Simulation summary

Within DFT (r2SCAN), the V_La^{×} defect (12-fold site) in La6RhSn2 intermetallic in #157 (27 atoms per supercell) is found to have a mean radial shift ⟨Δr⟩ of the defect's first neighbours (negative if inward) of -0.036 angstrom and a largest host-atom relaxation distance of 0.532 angstrom.
The In_Sc^{×} defect in ScIn2AlN4 (scandium indium aluminum nitride) in #166 (32 atoms per supercell) was studied in DFT (PBEsol), where its mean radial shift ⟨Δr⟩ of the defect's first neighbours (negative if inward) equals 0.047 angstrom and its largest host-atom relaxation distance equals 0.053 angstrom.
The V_Sr^{×} defect (20-fold site) in SrPt3 intermetallic in #166 (36 atoms per supercell) was studied in DFT (r2SCAN), where its mean radial shift ⟨Δr⟩ of the defect's first neighbours (negative if inward) equals -0.051 angstrom and its largest host-atom relaxation distance equals 0.193 angstrom.
Within DFT (r2SCAN), the V_Sc^{×} defect in Y2ScAs2 (yttrium scandium arsenide) in #127 (30 atoms per supercell) is found to have a mean radial shift ⟨Δr⟩ of the defect's first neighbours (negative if inward) of 0.110 angstrom and a largest host-atom relaxation distance of 0.161 angstrom.